DFT results

| Crystal | Symmetry | Case | lab value | Theory | Result |
|---|---|---|---|---|---|
| Ag4S6SiTi | P3, No. 143 | - | - | DFT-r2SCAN | heat of formation -0.56 eV atom⁻¹ |
| Al2O12Si4 | P-1, No. 2 | - | - | r2SCAN+rVV10 | magnetization M 0.00 μB per atom |
| RbLuO2 | R-3m | (0001) surface | - | DFT-r2SCAN | specific surface energy 0.63 J m-2 |
| Bi3Te2Se | P-3m1 | - | - | r2SCAN+D4 | magnetization M 0.00 μB per atom |
| AgBaFTe | P4/mmm, No. 123 | - | - | r2SCAN+rVV10 | incompressibility 51 GPa |
| Pt2SnTe3 | C2/m, No. 12 | - | - | DFT-r2SCAN | magnetization M 0.00 μB per atom |
| CdO2Rb2(100) surface | Pbcn, No. 60 | - | - | r2SCAN+rVV10 | E_vac − E_VBM 2.73 eV |
| ScVOs2 | Fm-3m | (110) surface | - | DFT-r2SCAN | vacuum work function 4.38 eV |
| Sc4RuRhPb2 | P4/mmm | - | - | DFT-r2SCAN | incompressibility 87 GPa |
| Ac3Th5O14 | R-3m | - | - | DFT-r2SCAN | average volume per atom 17.1 Å³/atom |
| AlNi15O32Si7Tl | Cm, No. 8 | - | - | r2SCAN+U | heat of formation -2.01 eV atom⁻¹ |
| InMo3O6 | P1, No. 1 | - | - | DFT-r2SCAN | average volume per atom 15.3 Å³/atom |
| B2MnRh5Y2 | P4/mbm, No. 127 | - | - | DFT-r2SCAN | shear modulus 78 GPa; modulus of elasticity 204 GPa |
| Pb3S4Ta2(0001) surface | R-3m, No. 166 | - | - | r2SCAN+rVV10 | vacuum work function 3.00 eV |
| CsLa2NaSb8Th5 | P2/m, No. 10 | - | - | r2SCAN+rVV10 | average volume per atom 34.4 Å³/atom |
| NiTe2Zr2 | R-3m, No. 166 | - | - | DFT-r2SCAN | average volume per atom 25.4 Å³/atom |
| LiIrPd3Zn3 | R-3m | (10-11) surface | - | the study of adsorption in BEEF-vdW (on RPBE's structures) | Bayesian error estimate σ for the adsorption energy of carbon (BEEF-vdW) 0.38 eV |
| Ce3K4O9 | Cm, No. 8 | - | - | DFT-r2SCAN | incompressibility 68 GPa |
| Mg2Ni3Pt(112) surface | Cmcm, No. 63 | - | - | DFT-r2SCAN | vacuum work function 4.00 eV |
| BOTi2 | P-6m2, No. 187 | - | - | DFT-r2SCAN | average volume per atom 10.2 Å³/atom |
| Li7CuF8 | Fm-3m | - | - | DFT-r2SCAN | self-trapping energy for holes 1.96 eV; position of the hole polaron level relative to the valence band edge 3.85 eV |
| Ac3CdNaO6 | R-3c, No. 167 | - | - | DFT-r2SCAN | heat of formation -2.85 eV atom⁻¹ |
| Fe3Sn4(20-1) surface | C2/m, No. 12 | - | - | DFT-r2SCAN | specific surface energy 0.88 J m-2 |
| HfNaPd6(100) surface | P4/mmm, No. 123 | - | - | DFT-r2SCAN | vacuum work function 3.39 eV |
| LiNiO4P | Cmcm, No. 63 | - | - | r2SCAN+U+rVV10 | D_calc 4.03 g/cc; E_compound − E_competing phases -19 meV atom⁻¹ |
| chalcopyrite As2GaIn | - | temperature: 300 | In0.5Ga0.5As (alloy, F-43m): thermal conductivity 0.05 W/(cm K), or 5 W/(m K) (polycrystal, lattice part, minimum of the alloy series) | Boltzmann equation in PET-MAD, on a structure that the potential relaxed and DFT didn't | off-diagonal share of the lattice thermal conductivity at room temperature in an MLIP-based BTE calculation 1.09 %; fractional four-phonon scattering rate Γ4/Γ_tot of heat-carrying phonons at room temperature from the Boltzmann transport equation (BTE) using an ML interatomic potential 10.3 %; Λ50 at room temperature (phonon BTE, MLIP) 232.2 nm; lattice thermal conductivity along the a axis at room temperature from the Boltzmann transport equation with a machine learning interatomic potential 16.09 W/m-K; lattice contribution to the thermal conductivity along b at room temperature (Boltzmann transport, ML interatomic potential) 16.09 W/m-K; lattice thermal conductivity along the c axis at room temperature (BTE, MLIP) 14.60 W/m-K |
| Bi2Br2CuO4Y | I-4m2, No. 119 | - | - | DFT-HSE06 | average volume per atom 18.5 Å³/atom |
| MoSe3TeW | Pm, No. 6 | - | - | DFT-HSE06 | theoretical lowest direct bandgap 1.08 eV; theoretical SOC-corrected band gap 0.74 eV; D_calc 7.39 g/cc; E_compound − E_competing phases 23 meV atom⁻¹ |
| Ag2Ba2Nd | P4/mbm, No. 127 | - | - | DFT-PBEsol | D_calc 6.39 g/cc; total DOS at the Fermi energy 1.06 per eV per atom |
| Ba2Fe2O5 | Cccm, No. 66 | - | - | r2SCAN+U | E_compound − E_competing phases 25 meV atom⁻¹ |
| HgS8Zn7 | P3m1, No. 156 | P-for-S substitution (P_S) | - | r2SCAN+rVV10, against HSE06's band edges | dopant acceptor ionization energy EA − EV 0.69 eV; energy separation between the deepest defect level and the nearest band edge 0.69 eV |
| AsNb3 | Pm-3n, No. 223 | - | - | DFT-r2SCAN | heat of formation -0.43 eV atom⁻¹ |